Simulation summary

NH adsorbed on Ru(10-15) by rev-vdW-DF2 → net atoms-in-molecules (AIM) charge of the adsorbate -0.65 e, ΔΦ_ads at an area of 1.35 nm² per adsorbate -0.16 eV, harmonic ν_max of the adsorbate 3376 1/cm
the aqueous equilibrium [Bi(H2O)8]³⁺ + C3H4N2 ⇌ [Bi(C3H4N2)(H2O)7]³⁺ + H2O, ligand, in any protonation state: imidazole by PBE0-D3(BJ)/SMD//B3LYP-D4 with 12 explicit outer waters (remark: the same calculation in ωB97M-V/SMD missed its lab check; the method's mean absolute error on like measurements is 2.2 log units) → log₁₀ K_bind (25 °C) 2.4
adsorbate-free GaN(10-10), neutral Zn atom on Ga's site, 1.32 nm² cell by r2SCAN+rVV10 (remark: a carrier lies partly on the slab's underside) → Bader charge of the Zn atom (in the top atomic layer) 1.12 e, Bader charge of the Zn atom (in the second atomic layer) 1.17 e, Bader charge of the Zn atom (in the third atomic layer) 1.10 e, Bader charge of the Zn atom (in the fourth atomic layer) 1.14 e, Bader charge of the Zn atom (in the sixth atomic layer) 1.14 e
amorphous Si₃N₄ surface with 4.3 NH₂ nm⁻² and 4.3 NH nm⁻², reaction N-H* + Hf(NMe2)4 → N-Hf(NMe2)3* + HNMe2 (Hf(NMe2)4 = tetrakis(dimethylamido)hafnium) at a full inhibitor layer of 1,2,4-triazole (bound by triazole + NH2* → C2H2N3* + NH3; 3.4 per nm²), less one molecule per cell,, 1.16 nm² cell by optB88-vdW//r2SCAN+rVV10 (remark: not checked against measurements; its edge-sharing tetrahedra may be unusually reactive; one patch of a glass that a learned potential made; the slab has a lower form) → transition-state energy relative to the separated reactants -0.29 eV, ΔE‡ (from the adsorbed state) 1.16 eV, ETS(inhibited) − ETS(uninhibited), each at its best site 0.65 eV, reaction energy before product desorption, relative to the separated reactants -0.47 eV, reaction energy between isolated reactants and isolated products -0.47 eV
unsupported (101) slab of rutile SnO₂ (space group P42/mnm) containing 6 cation layers, bare by r2SCAN+rVV10 (remark: this method missed its lab check) → (d_1,2 − d_bulk)/d_bulk for cation planes numbered from the surface (mean over both sides of the slab) -1.7 %, (d_2,3 − d_bulk)/d_bulk for cation planes numbered from the surface (mean over both sides of the slab) 0.5 %, (d_3,4 − d_bulk)/d_bulk for cation planes numbered from the surface (mean over both sides of the slab) -0.2 %
amorphous indium gallium oxide with an atomic In:Ga ratio of 1:5, O atom (neighbours Ga at 1.81 Å (which has 5 O), Ga at 1.89 Å (3 O), Ga at 2.09 Å (5 O); 3.28 Å from the defect) at an O vacancy holding one H (charge 0; as H on metal; the missing O was bonded to 3 Ga; nearest metals Ga at 1.9 Å, Ga at 1.9 Å, Ga at 2.0 Å, Ga at 3.1 Å and Ga at 3.6 Å) by r2SCAN (remark: a learned potential made the glass; this form is never the stable one in HSE06) → l = 0 component of the spin population in the atom's PAW augmentation sphere 0.003 electrons, atomic p spin population (PAW sphere) 0.046 electrons
free-standing (111) slab of polar orthorhombic (Pca21) ZrO₂ with 5 cation layers, polar axis c, with 2 × (O replaced by NH) on each face per 46 Å² cell by r2SCAN+rVV10 (remark: not checked against measurements) → average bond length of 4-fold coordinated O at the positive polar surface 2.20 Å, mean Bader partial charge on oxygen atoms bridging 4 cations at the face toward which the polarization points -1.35 e
In-Ga-Zn oxide (amorphous, 1:1:2 metal atomic ratio), In atom (neighbours O at 2.08, 2.12, 2.17 and 2.42 Å; H at 1.73 Å; nearest metal Zn at 3.05 Å; 1.73 Å from the defect) at an O vacancy holding two H (charge 0; as two H on metals; the missing O was bonded to 3 In and 1 Zn; nearest metals In at 2.1 Å, Zn at 2.3 Å, In at 2.5 Å, In at 2.6 Å and Zn at 3.4 Å) by HSE06 ΔSCF on r2SCAN geometries (remark: not checked against measurements; a learned potential made the glass; includes a lasting rearrangement of the glass) → core-electron binding energy shift ΔCEBE of In 3d from the In mean in the defect-free film 0.34 eV
rock salt-type GaN:Li,Nb (12.5% Li, 12.5% Nb, relative to all cations), stress-free, one quasi-random Ga36Li6Nb6N48 cell by r2SCAN+rVV10 → volume per cation 19.26 Å3
gaseous Al(OH2), name: aquaaluminium by ωB97M-V//ωB97X-D3(BJ) (remark: a structure keeps a stray imaginary mode; the neutral has a lower form) → multiplicity of the electronic ground state 2
the aqueous cleavage of the Si-Cl bond of SiCl(OH)2-Cl by HF, 3 further explicit waters, etchant at 1 mol/L, an alternative to the lowest path found, direct path with no adduct by LC-ωPBE-D3(BJ)/SMD//B3LYP-D4 (remark: this method missed its lab check) → ΔG‡ at 25 °C (maximum rise in G from the reactants or any prior minimum) 54.7 kJ mol⁻¹
CH₃C(N)NC(CH₂)CO/Cu(111) by RPBE//rev-vdW-DF2 (remark: the same calculation in rev-vdW-DF2 missed its lab check) → E_f (vs. CH₄(g), H₂O(g), NH₃(g), H₂(g)) 10.79 eV
the reaction CHCHCHCHCH* + O* → CHCHCHCHC* + OH* on W(110) by harmonic transition-state theory on optB88-vdW//rev-vdW-DF2 (remark: the same calculation in rev-vdW-DF2 missed its lab check on barriers) → base-10 logarithm of the per-site forward rate constant in s⁻¹ at 200 °C and unit coverages 0.7, base-10 logarithm of the per-site forward rate constant in s⁻¹ at 300 °C and unit coverages 2.9, base-10 logarithm of the per-site forward rate constant in s⁻¹ at 400 °C and unit coverages 4.4, 300 °C reverse rate constant per site at unit coverages, log10(k/s⁻¹) 8.5
β-PdBi, r2SCAN structure, axes b < a < c by HSE06 → average Fermi velocity 8.59 ×10⁵ m/s
H⁺ release from H₃PO₂ forming H₂PO₂⁻ in aqueous medium, ligand, in any protonation state: hypophosphite by ωB97M-V/SMD//B3LYP-D4 with 12 explicit outer waters plus a DLPNO-CCSD(T) correction found without them (remark: the method's mean absolute error on like measurements is 1.0 log units) → acid dissociation constant (pKa) at 25 °C 2.4
(Mg, Hf)-codoped wurtzite AlN (12.5% and 12.5% of cation sites, respectively) with consecutive basal planes filled in turn by the dopants, stress-free, Al36Mg6Hf6N48 cell by HSE06 (remark: the same calculation in r2SCAN+rVV10 missed its lab check) → electronic dielectric constant in the basal plane 4.55, ε∞ parallel to c 4.62
amorphous In2O3, In atom (bonded to 6 O; 2.62 Å from the defect) at interstitial H (charge +1; as a hydroxyl; nearest metals In at 2.6 Å, In at 2.6 Å, In at 2.9 Å, In at 3.0 Å and In at 3.2 Å) by HSE06 on r2SCAN geometries (remark: such values missed their lab check, which had only other elements; a learned potential made the glass) → quadrupole coupling constant C_Q of ¹¹⁵In -229 MHz
ZrO₂:Ce (Pca2₁, Ce on 6.25% of cation sites), (001) film at -3% biaxial strain, one quasi-random Zr30Ce2O64 cell by r2SCAN (remark: not checked against measurements) → mean static relative permittivity at constant strain 24.7, out-of-plane static relative permittivity of the film, strain-clamped 28.4, mean electronic dielectric constant 5.18, static dielectric constant along the long a axis at fixed strain 20.9, εb at fixed strain (static) 24.9, polar-axis (c) static dielectric constant, strain-clamped 28.4
β-SiC, Zn at the C position (Zn_C), charge +4, Zn relaxed off the site, like an interstitial beside a vacancy, no free-carrier scattering, 1e20 defects/cm³ by r2SCAN + T-matrix and Boltzmann transport (remark: this method missed its lab check on dopants that give free carriers) → avg. phonon-defect scattering rate (ΔM only, f = 2 THz) 0.27 ns⁻¹, avg. phonon-defect scattering rate (ΔM only, f = 3 THz) 1.7 ns⁻¹, avg. phonon-defect scattering rate (ΔM only, f = 4 THz) 7.8 ns⁻¹, avg. phonon-defect scattering rate (ΔM only, f = 6 THz) 120 ns⁻¹, avg. phonon-defect scattering rate (ΔM only, f = 8 THz) 120 ns⁻¹, avg. phonon-defect scattering rate (ΔM only, f = 12 THz) 54 ns⁻¹
gaseous ZnCl(dmae)⁺, doublet, rearranged, cation of: chloro(2-dimethylaminoethoxo)zinc by ωB97X-D3(BJ) → ZPE 3.942 eV
aqueous Si-Br scission on post-halogen-etch Si (Si(SiH₃)₃-Br cluster) with F⁻ as the attacking species, 3 further explicit waters, etchant at 1 mol/L, associative path by DLPNO-CCSD(T)/CBS//B3LYP-D4 plus ωB97M-V/SMD solvation (remark: this method missed its lab check; rough, as its top isn't a saddle) → ΔG‡ at 25 °C (maximum rise in G from the reactants or any prior minimum) 60.4 kJ mol⁻¹, log10(k_Eyring/s⁻¹) per bond at 25 °C with 1 mol/L etchant 2.2
the second transition state in the aqueous cleavage of the Si-O bond of Si(OH)3-OSiH3 (a cluster model of SiO2) by OH⁻ with N(CH3)4⁺, 3 further explicit waters, etchant at 1 mol/L, its parts already together, associative path; at this point: Si-O breaks by B3LYP-D4/C-PCM → length of the Si–O bond to the leaving group 2.292 Å, modulus of the imaginary frequency ωi 197 1/cm
Cl-modified Si(100) (5.1 Cl atoms/nm² added to the clean p(2×2) buckled-dimer surface), recoil ejection of Cl from the surface, kick along the outward normal to the Cl atom, which has 1 Cl-Si bond to the surface and is outermost, 1.18 nm² cell at 0 K by HSE06 on r2SCAN geometries (remark: the same calculation in r2SCAN missed its lab check on differences between elements' cohesive energies) → ΔE for removal of neutral Cl to infinity (all atoms frozen) 4.07 eV
Si₄O₅N₂ (amorphous), reaction Si-N + H2O → Si-OH + H-N of one molecule with one Si-N bond, at one 1.84 Å bond picked for a low transition state and for a low product, with the attacked Si bonded to 3 O and 1 N, and the leaving N to 3 Si at angles of 110° and 142° to the bond, before the molecule comes by r2SCAN+rVV10 (remark: a learned potential made the glass) → QTAIM charge of the attacked Si center 3.19 e, Bader charge on the leaving N atom -2.26 e
clean InP(110) slab, reaction GaCl(g) → GaCl* (adsorption of a growth species), 1.47 nm² cell by rev-vdW-DF2//r2SCAN+rVV10 (remark: not checked against measurements) → adsorption energy (negative if bound) -1.30 eV
cubic Laves phase MgCu₂, (110) top surface, current in that plane and perpendicular to [1-10], single crystal with fully diffuse surfaces by r2SCAN + a Boltzmann size-effect model (remark: not checked against measurements; its bulk resistivity comes from a calculation that missed its lab check) → resistivity of a 5 nm wide square wire at 295 K 23.8 uOhm cm, resistivity of a 10 nm wide square wire at 295 K 14.1 uOhm cm, resistivity of a 20 nm wide square wire at 295 K 9.15 uOhm cm
zinc-blende GaAs (F-43m), O on As's site next to interstitial H, charge 0 by r2SCAN (remark: such values missed their lab check, which had only other elements; one k-point can split like atoms by about 0.3 eV) → initial-state Ga 2p BE shift vs. the perfect crystal (avg. of 2 atoms, 2.2 Å from defect center) 0.52 eV, initial-state shift in Ga 2p core-electron binding energy (ΔCEBE) from its perfect-crystal value, for a single atom 2.3 Å from the defect center 0.51 eV, initial-state shift in Ga 2p core-electron binding energy (ΔCEBE) from its perfect-crystal value, for a single atom 2.6 Å from the defect center -0.96 eV, initial-state shift in Ga 2p core-electron binding energy (ΔCEBE) from its perfect-crystal value, for a single atom 6.2 Å from the defect center -0.13 eV
CNH/C54-TiSi₂(111) (Si-terminated) by optB88-vdW//rev-vdW-DF2 (remark: the same calculation in rev-vdW-DF2 missed its lab check; the surface itself rearranges) → formation energy (gas-phase references: CH₄, NH₃, H₂) 2.06 eV
In-Ga-Zn oxide (amorphous, 5:1:6 metal atomic ratio), O atom (bonded to 1 In and 3 Zn; 2.80 Å from the defect) at an O vacancy holding two H (charge 0; as two H on metals; the missing O was bonded to 1 In and 3 Zn; nearest metals Zn at 1.9 Å, Zn at 1.9 Å, In at 2.1 Å, Zn at 2.2 Å and In at 3.6 Å) by LAK on r2SCAN geometries (remark: such values missed their lab check; a learned potential made the glass) → electric quadrupole coupling constant C_Q of the O-17 nucleus 2.19 MHz
SrHfO₃ perovskite, (111) film at +2% biaxial strain, space group P21/c, pseudocubic axes a ≤ b ≤ c, single domain at 0 K and fixed strain by LDA (remark: not checked against measurements) → lowest eigenvalue of ε(0) 27.2, median eigenvalue of the static permittivity tensor εs 31.4, maximum principal static relative permittivity 34.8
two-atom system of uncharged Pd and Cd in free space, lowest electronic state found, relative to the separate atoms by scalar-relativistic ωB97M-V (remark: not checked against measurements) → pair interaction energy at an interatomic distance of 2.4 Å -0.666 eV
amorphous gallium zinc oxide with an atomic Ga:Zn ratio of 2:1, Ga atom (neighbours O at 1.81, 1.84, 1.89, 2.01 and 2.34 Å; nearest metal Zn at 2.86 Å; 4.71 Å from the defect) at an O vacancy (charge +1; the missing O was bonded to 2 Ga and 1 Zn; nearest metals Ga at 1.4 Å, Ga at 1.8 Å, Zn at 2.6 Å, Ga at 3.5 Å and Zn at 3.6 Å) by HSE06 on r2SCAN geometries (remark: a learned potential made the glass; this form is never the stable one in HSE06) → l = 0 component of the spin population in the atom's PAW augmentation sphere 0.003 electrons, atomic p spin population (PAW sphere) 0.004 electrons, d-projected spin population within the atomic PAW sphere 0.001 electrons